DFT results

orthorhombic Ca1 Co1 F7 Sr1 (space group Pnma), (1 0 0) surface, terminated by F over CaF$_{4}$ by r2SCAN+U => outward shift δz of outer F atoms with respect to mid-slab 0.18 angstrom
ZrGe$_{0.25}$Si$_{0.75}$O$_{4}$ (space group I4$_{1}$/a), random solid solution by DFT (r2SCAN) => heat of formation -3.21 eV per atom
Li2(OH)I (space group Pnma), interstitial Li, in the growth that favours it most by r2SCAN with HSE06 band edges (remark: further charges may be stable) => formation energy for E$_{F}$ in the middle of the band gap 0.84 eV
trigonal Ba2 Ca1 Te3 (space group P$\bar{3}$m1), europium replacing calcium (EuCa) by r2SCAN+rVV10 with HSE06 band edges => PL band width W(300 K) for electron capture by the +1 state 0.21 eV